Computed values

| formula | symmetry | case | theory | result |
|---|---|---|---|---|
| monoclinic Ba₄PtPdBr₂ | P2/m, No. 10 | neutral vacant Pd site (Va_Pd), 32-atom host supercell, chemical potentials taken from the elemental phases | r2SCAN | formation enthalpy 1.28 eV |
| SrMg2Ag2Sn2 | R-3m | (10-10) surface, 4.1 Å film | r2SCAN+D3(BJ) | work function 3.50 eV |